DD-PBE0 on HSE06 geometries gives a nearest-neighbor Si_Hf–Si_Hf pair in monoclinic HfO2 (charge -1, spin 1/2, about C1 symmetry, nucleus: Hf with 7 O at 2.04 to 2.23 Å, 3.46 Å from the atom with the most spin) (remark: this charge is never the stable one) a site spin magnetisation (Voronoi-cell integration) of 0.008 electrons.